Calculated properties

formula & symmetry & case & method & remark & result \\
\hline
orthorhombic BaTiO$_3$ (BTO) & C222$_1$ & Y atom occupying a Ba lattice site (site 1 of 2), on 1 of 6 sublattice sites & PBEsol & doubtful & net magnetic moment of the simulation cell (spin only) 0.390 Bohr magnetons; maximum spin magnetic moment on a single atom 0.150 Bohr magnetons \\
monoclinic lanthanum tantalate & - & Sc atom occupying a Ta lattice site, on 1 of 4 sublattice sites & LDA & - & net magnetic moment of the simulation cell (spin only) 2 Bohr magnetons; maximum spin magnetic moment on a single atom 0.461 Bohr magnetons \\
triclinic Cs$_2$Ba$_3$Cu$_2$Sb$_2$S$_{10}$ & P$\bar{1}$ & Ge atom occupying a Sb lattice site, on 1 of 4 sublattice sites & AK13 & - & net magnetic moment of the simulation cell (spin only) 0.995 Bohr magnetons; maximum spin magnetic moment on a single atom 0.138 Bohr magnetons \\
rhombohedral Ga$_5$AlN$_4$P$_2$ & R3 & neutral native N interstitial, 24-atom supercell & r2SCAN & - & net magnetic moment of the simulation cell (spin only) 1 Bohr magnetons; maximum spin magnetic moment on a single atom 0.374 Bohr magnetons \\
Cs2SiH6 & Fm-3m & neutral Cs vacancy, 36-atom cell & mBEEF & - & net magnetic moment of the simulation cell (spin only) 0.999 Bohr magnetons; maximum spin magnetic moment on a single atom 0.021 Bohr magnetons \\
Cs2AgCl7 & C2/m & neutral Cl vacancy (4-fold site), 30-atom cell & r2SCAN+D3(BJ) & - & net magnetic moment of the simulation cell (spin only) 1 Bohr magnetons; maximum spin magnetic moment on a single atom 0.153 Bohr magnetons \\
triclinic Rb$_3$RhF$_6$ & P$\bar{1}$ & neutral Rb vacancy (7-fold site), 30-atom supercell & r2SCAN & - & net magnetic moment of the simulation cell (spin only) 1 Bohr magnetons; maximum spin magnetic moment on a single atom 0.323 Bohr magnetons \\
CaCrP2O7 & P-1 & neutral Ca-on-Cr antisite, 44-atom cell & LDA & not the ground state & net magnetic moment of the simulation cell (spin only) 12 Bohr magnetons; maximum spin magnetic moment on a single atom 3.971 Bohr magnetons \\
orthorhombic GeSiN$_2$O & Pmm2 & neutral Ge vacancy, 40-atom supercell & PBEsol & - & net magnetic moment of the simulation cell (spin only) 4 Bohr magnetons; maximum spin magnetic moment on a single atom 0.643 Bohr magnetons \\
KMnCl3 & P-1 & Fe substituting for Mn, 1 in 6 & r2SCAN+rVV10 & - & net magnetic moment of the simulation cell (spin only) 1 Bohr magnetons; maximum spin magnetic moment on a single atom 4.391 Bohr magnetons \\
monoclinic ZrGeO$_4$ (zirconium germanate) & C2/c & Na atom occupying a Zr lattice site, on 1 of 4 sublattice sites & PBEsol+SOC & - & net magnetic moment of the simulation cell (spin only) 2.999 Bohr magnetons; maximum spin magnetic moment on a single atom 0.508 Bohr magnetons; highest atom-resolved orbital moment m$_L$ in absolute value 0.004 Bohr magnetons \\
tetragonal KTlTe$_2$ & I4/mcm & Sb atom occupying a Te lattice site, on 1 of 16 sublattice sites & PBEsol+D3(BJ) & - & net magnetic moment of the simulation cell (spin only) 1.043 Bohr magnetons; maximum spin magnetic moment on a single atom 0.614 Bohr magnetons \\
BaCa2Ti2H14 & I4/mmm & neutral H vacancy (4-fold site), 38-atom cell & r2SCAN+rVV10 & - & net magnetic moment of the simulation cell (spin only) 1 Bohr magnetons; maximum spin magnetic moment on a single atom 0.247 Bohr magnetons \\
Mg2GaPN4 & Pmn21 & Cu substituting for Mg, 25% Cu & WC & - & net magnetic moment of the simulation cell (spin only) 0.984 Bohr magnetons; maximum spin magnetic moment on a single atom 0.419 Bohr magnetons \\
scheelite-type hafnium germanate & - & Cr atom occupying a Ge lattice site, on 1 of 4 sublattice sites & r2SCAN & - & net magnetic moment of the simulation cell (spin only) 2 Bohr magnetons; maximum spin magnetic moment on a single atom 1.640 Bohr magnetons \\
NbMo3Se4Te4 & P3m1 & Fe substituting for Mo (next to 6 Te), 8.33% Fe & rVV10 & doubtful: the cells may differ in a second way, such as a distortion that only some of them made, so their differences needn't come from the stated change & net magnetic moment of the simulation cell (spin only) 1.262 Bohr magnetons \\
tetragonal MnFe$_2$Al & I4/mmm & Sn atom occupying a Mn lattice site, on 1 of 8 sublattice sites & BEEF-vdW & doubtful: the moment doesn't fit the electron count, so bands are partly filled on this k-mesh & net magnetic moment of the simulation cell (spin only) 1.585 Bohr magnetons; maximum spin magnetic moment on a single atom 2.251 Bohr magnetons \\
monoclinic Zn$_3$Ta$_2$O$_8$ & C2/c & P atom occupying an O lattice site (site 4 of 4), on 1 of 16 sublattice sites & r2SCAN+D3(BJ)-ATM & - & net magnetic moment of the simulation cell (spin only) 1 Bohr magnetons; maximum spin magnetic moment on a single atom 0.432 Bohr magnetons \\
trigonal In$_2$AlP$_2$As & P3m1 & Zn atom occupying an In lattice site (site 1 of 4), on 1 of 16 sublattice sites & r2SCAN+D3(BJ) & doubtful & net magnetic moment of the simulation cell (spin only) 0.488 Bohr magnetons; maximum spin magnetic moment on a single atom 0.039 Bohr magnetons \\
ilmenite-type calcium stannate & - & P atom occupying an O lattice site, on 1 of 24 sublattice sites & PBEsol & - & net magnetic moment of the simulation cell (spin only) 1 Bohr magnetons; maximum spin magnetic moment on a single atom 0.456 Bohr magnetons \\
chalcopyrite AgGaSe2 & I-42d & Mo substituting for Ga, 1 in 10 & r2SCAN & - & net magnetic moment of the simulation cell (spin only) 1.022 Bohr magnetons; maximum spin magnetic moment on a single atom 0.786 Bohr magnetons \\
monoclinic Al$_2$B$_5$N$_7$ & Cm & neutral B vacancy (site 2 of 3), 42-atom supercell & rVV10 & - & net magnetic moment of the simulation cell (spin only) 1 Bohr magnetons; maximum spin magnetic moment on a single atom 0.425 Bohr magnetons \\
tetragonal Rb$_2$AgCuBr$_4$Cl$_2$ & I4/mmm & O atom occupying a Cl lattice site, on 1 of 8 sublattice sites & PBEsol & doubtful: the moment doesn't fit the electron count, so bands are partly filled on this k-mesh & net magnetic moment of the simulation cell (spin only) 0.718 Bohr magnetons; maximum spin magnetic moment on a single atom 0.302 Bohr magnetons \\
Ga4Al3N7 & R3m & C substituting for N (site 7 of 7), 4.76% C & PBEsol & doubtful & net magnetic moment of the simulation cell (spin only) 0.119 Bohr magnetons; maximum spin magnetic moment on a single atom 0.027 Bohr magnetons \\
CsAgZrF6 & P312 & neutral F interstitial, 27-atom cell & LDA & - & net magnetic moment of the simulation cell (spin only) 1 Bohr magnetons; maximum spin magnetic moment on a single atom 0.524 Bohr magnetons \\
rhombohedral RbSr$_2$O$_6$I & R$\bar{3}$ & Te atom occupying an I lattice site, on 1 of 4 sublattice sites & r2SCAN+D3(BJ)-ATM & - & net magnetic moment of the simulation cell (spin only) 0.994 Bohr magnetons; maximum spin magnetic moment on a single atom 0.154 Bohr magnetons \\
3R-molybdenum disulphide & R3m & Rh atom occupying a Mo lattice site, dopant: Rh, 7.69% & rVV10 & - & net magnetic moment of the simulation cell (spin only) 3 Bohr magnetons; maximum spin magnetic moment on a single atom 0.607 Bohr magnetons \\
hexagonal FrNiBr$_3$ & P6$_3$/mmc & neutral Fr vacancy, 30-atom supercell & r2SCAN & - & net magnetic moment of the simulation cell (spin only) 11 Bohr magnetons; maximum spin magnetic moment on a single atom 1.472 Bohr magnetons \\
hexagonal MnMoP$_2$ & P6$_3$/mmc & neutral Mn on the P site, 32-atom supercell & HSE12s & doubtful: the result may owe much to the strain of another method's geometry & net magnetic moment of the simulation cell (spin only) 21.95 Bohr magnetons \\
rhombohedral ordered Ga$_{0.375}$Al$_{0.625}$P & R3m & neutral Ga vacancy (site 3 of 3), 48-atom supercell & HLE16 & doubtful & net magnetic moment of the simulation cell (spin only) 2.994 Bohr magnetons \\
β-indium monoselenide & - & Co atom occupying an In lattice site, on 1 of 16 sublattice sites & rVV10 & - & net magnetic moment of the simulation cell (spin only) 2 Bohr magnetons; maximum spin magnetic moment on a single atom 1.839 Bohr magnetons \\
Ti2TeSe6 & - & V substituting for Te in a sheet, 1 in 5 & HISS & - & net magnetic moment of the simulation cell (spin only) 1 Bohr magnetons; maximum spin magnetic moment on a single atom 1.920 Bohr magnetons \\